| Crystal | Space group | Theory | Result |
|---|---|---|---|
| La2MgCrO6 | C2/m | r2SCAN+U | energy offset ΔE to the next same-spin valence band 0.04 eV |
| Ta2Nb5Mo | I4/mmm | r2SCAN | imaginary part of the interband dielectric function at 3 eV 20; imaginary part of the interband dielectric function at 5 eV 22 |
| K2RhF6 (potassium hexafluororhodate(IV)) | P-3m1 | r2SCAN shifted to the HSE06 gap | static index of refraction (electronic only) 1.63; electronic part of the relative permittivity (εel) 2.66; n(589 nm) 1.70; optical birefringence (λ → ∞) 0.046; birefringence value (Δn) at λ = 589 nm 0.101; photon energy hν at the 1 per micron onset of direct absorption 2.36 eV |
| KLaPo2 | R-3m | r2SCAN shifted to the HSE06 gap + SOC | static index of refraction (electronic only) 2.66; electronic part of the relative permittivity (εel) 7.08; n(589 nm) 3.62; optical birefringence (λ → ∞) 0.228; birefringence value (Δn) at λ = 589 nm 0.788; photon energy hν at the 1 per micron onset of direct absorption 2.00 eV |